Calculated properties

[PET-MAD-S 1.6 (machine-learned potential)] Mo₂V(001) slab (#12), film 8.7 angstroms in thickness: surface energy = 3.01 J/m²
[MACE-MPA-0 (machine-learned potential)] Zn₅FeSc₆ (#71): formation energy = -0.33 eV per atom
[DFT-PBEsol] B2 AlRu (#221), ruthenium-site gadolinium (GdRu), Gd doping level: 6.25%: density of states within about 0.4 eV of the Fermi level = 0.706 states/eV per atom, spin polarisation near the Fermi level = -0.12 %, net spin moment of the cell = 6.989 μB, largest spin moment on one atom = 6.946 μB
[DFT-r2SCAN] YK₂O₆I (#225): calculated smallest direct gap = 3.113 eV